First-principles data

Crystal & Symmetry & Method & Result \\
\hline
GdRh$_{3}$C & Pm-3m & r²SCAN & Rh–C nearest-neighbor distance 2.08 Å; Gd–Rh nearest-neighbor distance 2.95 Å \\
YRu$_{2}$As$_{2}$ & I4/mmm & r²SCAN & density of states at the Fermi level 0.41 per eV per atom \\